{"compound": "WSi2", "space_group": "I4/mmm", "system": "0.2 at.% excess W", "method": "r²SCAN + dilute-defect thermodynamics", "remark": "this method missed its lab check on diffusion in compounds; a lower path may exist; uses lower magnetic states in which it wasn't relaxed; may not be converged with the cell's size", "Q_eff ∥ c (300 °C, W antisite-vacancy pair, formation + migration) [eV]": 3.47, "Q_eff for c-axis diffusion via divacancies at 300 °C, E_f + Em [eV]": 10.62}